DFT results

At the a mean-field microkinetic model on rev-vdW-DF2 (worse than guessing on published processes) level, thermal ALD of Rh on Rh(211) using Rh(CH2CHCH2)3 and H2O (doses: 10 Pa for 2 s then 100 Pa for 10 s, with 5 s purges) (remark: this model missed its lab check; every site acts as a step edge in the model; the precursor already loosens a ligand as it lands; the model has no sink for the precursor's carbon, so any that stays limits growth; self-limited growth) shows a net areal density of Rh atoms added per cycle at 300 °C of 1.8 atoms/nm² and a net areal density of Rh atoms added per cycle at 400 °C of 1.9 atoms/nm².